First-principles data

[DFT (r2SCAN)] CsNbWO6 (cesium niobium tungsten oxide) [Ima2, no. 46]: net magnetic moment = 0.00 μB/atom
[DFT (r2SCAN)] Ra2GaSi3H [P3m1, no. 156]: net magnetic moment = 0.00 μB/atom